Computed values

We ran harmonic transition-state theory on rev-vdW-DF2 on the reaction Al(CH3CH(CH2)CH3)3Cl* → Al(CH3CH(CH2)CH3)3* + Cl* on Al/Cu-terminated η2-CuAl(001) (axes b < c < a) (remark: this method missed its lab check on barriers; a pose with a barely broken bond is lower) and found that its log10 of the backward rate constant in site⁻¹ s⁻¹ at 300 °C and unit coverages is 6.3.
When HBr adsorbed on Br-terminated Si(100)-(2×1) with one Br per dimer atom (molecular adsorbate, areal density 0.85 nm⁻²) is calculated with rev-vdW-DF2//r2SCAN+rVV10 (remark: not checked against measurements), the adsorption energy, negative when adsorption is favourable is -0.17 eV.